{"formula": "gas-phase ion-pair formation e⁻ + Ir(EtCp) → Ir⁻ + EtCp⁺ + e⁻", "xc": "ωB97M-V//ωB97X-D3(BJ)", "remark": "not checked against measurements; a ground state's spin is unsure", "0 K thermochemical threshold energy [eV]": 9.43}
{"formula": "dissociation of an isolated IrO4 molecule into IrO3 and O⁻ upon capture of a free electron", "xc": "ωB97M-V//ωB97X-D3(BJ)", "remark": "not checked against measurements; unsure, as CCSD(T) disagrees; the double hybrid and the other functionals disagree", "0 K thermochemical threshold energy [eV]": 0.50}
{"formula": "gas-phase dissociative ionization e⁻ + SiHMe3 → SiMe3⁺ + H + 2 e⁻", "xc": "PBE0-D3(BJ)//ωB97X-D3(BJ)", "remark": "not checked against measurements", "0 K thermochemical threshold energy [eV]": 10.03}
{"formula": "gas-phase dissociative electron attachment e⁻ + SiHMe2Cl → SiHMeCl + CH3⁻", "xc": "B2GP-PLYP-D3(BJ)//ωB97X-D3(BJ)", "remark": "not checked against measurements", "0 K thermochemical threshold energy [eV]": 3.90}
{"formula": "gas-phase dissociative ionization e⁻ + Mg(NHMe)2 → Mg(NHMe) + NHMe⁺ (rearranged) + 2 e⁻", "xc": "PBE0-D3(BJ)//ωB97X-D3(BJ)", "remark": "not checked against measurements", "0 K thermochemical threshold energy [eV]": 9.03}
{"formula": "gas-phase dissociative ionization e⁻ + SiMe2(OH) → SiMe2⁺ + OH + 2 e⁻", "xc": "CCSD(T)//ωB97X-D3(BJ)", "remark": "not checked against measurements", "0 K thermochemical threshold energy [eV]": 12.13}
{"formula": "gas-phase ion-pair formation e⁻ + MoCpH → MoH⁺ + Cp⁻ + e⁻", "xc": "B2GP-PLYP-D3(BJ)//ωB97X-D3(BJ)", "remark": "not checked against measurements; a ground state's spin is unsure", "0 K thermochemical threshold energy [eV]": 9.07}
{"formula": "gas-phase dissociative electron attachment e⁻ + ZnEt(NHMe) → Zn(NHMe) + C2H5⁻", "xc": "PBE0-D3(BJ)//ωB97X-D3(BJ)", "remark": "not checked against measurements", "0 K thermochemical threshold energy [eV]": 3.23}
{"formula": "dissociative electron ionisation of an isolated HfCl(OH)3 molecule giving neutral Hf(OH)3, Cl⁺ and 2 outgoing electrons", "xc": "CCSD(T)//ωB97X-D3(BJ)", "remark": "not checked against measurements", "0 K thermochemical threshold energy [eV]": 18.24}
{"formula": "the gas-phase dissociative ionization e⁻ + SiH2(nBu) → SiH(nBu)⁺ + H + 2 e⁻", "xc": "CCSD(T)//ωB97X-D3(BJ)", "remark": "not checked against measurements", "0 K thermochemical threshold energy [eV]": 10.48}
{"formula": "the gas-phase dissociative ionization e⁻ + MoCp(OH) → MoCp + OH⁺ + 2 e⁻", "xc": "B2GP-PLYP-D3(BJ)//ωB97X-D3(BJ)", "remark": "not checked against measurements", "0 K thermochemical threshold energy [eV]": 18.45}
{"formula": "gas-phase dissociative electron attachment e⁻ + GeHEt → GeEt⁻ + H", "xc": "r2SCAN-D4//ωB97X-D3(BJ)", "remark": "not checked against measurements", "0 K thermochemical threshold energy [eV]": 1.81}
{"formula": "dissociative electron ionisation of an isolated TeBr3 molecule giving neutral TeBr2, Br⁺ and 2 outgoing electrons", "xc": "ωB97M-V//ωB97X-D3(BJ)", "remark": "not checked against measurements", "0 K thermochemical threshold energy [eV]": 12.66}
{"formula": "gas-phase dissociative electron attachment e⁻ + GaMe3(NHMe2) → GaMe2(NHMe2) + CH3⁻", "xc": "B2GP-PLYP-D3(BJ)//ωB97X-D3(BJ)", "remark": "not checked against measurements", "0 K thermochemical threshold energy [eV]": 3.37}
{"formula": "Br⁻ formation from gaseous GaH2Br by electron-induced ion-pair dissociation, leaving GaH2⁺", "xc": "B2GP-PLYP-D3(BJ)//ωB97X-D3(BJ)", "remark": "not checked against measurements", "0 K thermochemical threshold energy [eV]": 7.69}
{"formula": "dissociative electron ionisation of an isolated RuO2H2 molecule giving neutral RuO2H, H⁺ and 2 outgoing electrons", "xc": "r2SCAN-D4//ωB97X-D3(BJ)", "remark": "not checked against measurements", "0 K thermochemical threshold energy [eV]": 16.63}